According to HSE06 ΔSCF on r²SCAN+rVV10 geometries, a C atom (in C9H21O3Ti; bonded to 3 H and C; one of 6 alike) of the adsorbed product of the step O-H* + Ti(OiPr)4 → O-Ti(OiPr)3* + iPrOH on chlorinated (0001) surface of α-Al2O3 carrying 5.1 terminal (singly bonded) Cl and 5.1 bridging OH per nm² (surface coverage 0.73 nm⁻²) (remark: its lab check passed, but had no case like this; the product may have lower forms) has a C 1s core-level binding energy (CLBE, from the surface's pre-adsorption vacuum level, aligned to one measured peak) of 291.22 eV.